DFT results

| Compound | Method | Minimum distance across the interface d_min [Å] | Dipole-induced potential shift at the interface [eV] |
|---|---|---|---|
| PdSi(011) on Sr2TiO4(001) | r2SCAN+rVV10 | 1.67 | 3.42 |